{"formula": "alpha-GaN", "case": "As on the N site adjacent to P on the N site, charge +1, spin 1/2, about C1 symmetry, nucleus: Ga with 3 N at 1.92 to 1.93 Å and 1 As at 2.29 Å, 2.29 Å from the atom with the most spin, the higher in isotropic coupling's size of 2 such", "xc": "DD-PBE0 on HSE06 geometries", "remark": "the isotropic part lacks core polarization", "gallium-69 contact hyperfine constant [MHz]": -30.5, "⁶⁹Ga anisotropic hyperfine parameter b (A∥ = a + 2b) [MHz]": -1.24}